We ran DFT (PBEsol) on the band of the symmetric N-H stretch of hydrogen-bonded NH2 bonded to Hf and Si (one mode per cell) at the reacting site after the step N-HfCl3* + N2H4 → N-HfCl2(NHNH2)* + HCl (earlier: HfCl4 binds at N-H and loses Cl as HCl) on β-Si<sub>3</sub>N<sub>4</sub>(0001) with surface densities of 6.0 nm⁻² for NH<sub>2</sub> and 6.0 nm⁻² for NH (cell area 1.5 nm²) (remark: not checked against measurements; the product may have lower forms) and found that its infrared intensity (per cell, field normal to the surface) is 21 km/mol.

When the band of the wag of CH2 bonded to C and Ru (mixed with the bend of OH bonded to Si; the lower in wavenumber of 2 such; one mode per cell) at the reacting site after the step O-H* + Ru(EtCp)(dmpd) → O-Ru(dmpd)* + EtCpH (dmpd = 2,4-dimethylpentadienyl) on α-cristobalite SiO2(101) with 4.9 single silanols per nm² (1.6 nm² cell) is calculated with rev-vdW-DF2 (remark: not checked against measurements; the product may have lower forms), the infrared intensity (per cell, field normal to the surface) is 0.0 km/mol.

We ran r2SCAN+rVV10 on the band of the antisymmetric Si-H stretch of SiH2 bonded to two O (one mode per cell) at the reacting site after the step O-SiH2(NEt2)* + H2O → O-SiH2(OH)* + HNEt2 (earlier: SiH2(NEt2)2 binds at O-H and loses NEt2 as HNEt2) on amorphous InGaZnO4 with 6.9 OH per nm² (1.2 nm² cell) (remark: not checked against measurements; one small patch, and a learned potential made the glass; the product may have lower forms) and found that its infrared intensity (per cell, field normal to the surface) is 69 km/mol.

We ran r2SCAN+rVV10 on the band of the Hf-O stretch of OH bonded to Hf (one mode per cell) at the reacting site before the step O-H* + SiCl4 → O-SiCl3* + HCl on (-111) facet of monoclinic HfO<sub>2</sub> hydroxylated to 2.3 terminal and 2.3 bridging OH sites per nm² (cell area 1.3 nm²) (remark: not checked against measurements; less sure, as it couples to atoms that were held) and found that its infrared intensity (per cell, field normal to the surface) is 26 km/mol.

When the band of the rock of CH3 bonded to O (mixed with the up-and-down vibration of H bonded to three Ru; 2 modes per cell) at the reacting site before the step OMe* + H* → MeOH (earlier: MeOH dissociates at a bond to H) on clean Ru(0001) (cell area 1.0 nm²) is calculated with r2SCAN+rVV10 (remark: not checked against measurements), the infrared intensity (per cell, field normal to the surface) is 0.2 km/mol.

We ran r2SCAN+rVV10 on the band of the antisymmetric deformation of CH3 bonded to N (the higher in wavenumber of 2 such; 2 modes per cell) at the reacting site before the step NMe2* → NMe* + CH3* (earlier: NMe2 is adsorbed alone) on clean Mo(110) (cell area 1.1 nm²) (remark: not checked against measurements) and found that its infrared intensity (per cell, field normal to the surface) is 8.6 km/mol.

We ran r2SCAN+rVV10 on the band of the Si-Si stretch of Si bonded to three C and Si (mixed with the motion of the slab's own bonds; one mode per cell) at the reacting site after the step SiMe3Cl → SiMe3* + Cl* on pristine Si(100) in the p(2×2) asymmetric-dimer structure (cell area 1.2 nm²) (remark: not checked against measurements; the product may have lower forms) and found that its infrared intensity (per cell, field normal to the surface) is 0.3 km/mol.

When the band of the bend of OH bonded to three Al (the higher in wavenumber of 2 such; 3 modes per cell) at the reacting site before the step O-H* + SiMe3(NMe2) → O-SiMe3* + HNMe2 on hydroxylated (1-102) face of α-Al<sub>2</sub>O<sub>3</sub> with 4.1 singly coordinated and 4.1 multiply coordinated OH groups per nm² (cell area 1.2 nm²) is calculated with DFT (PBEsol) (remark: not checked against measurements; rough, from few k-points), the infrared intensity (per cell, summed over both in-plane directions) is 1400 km/mol.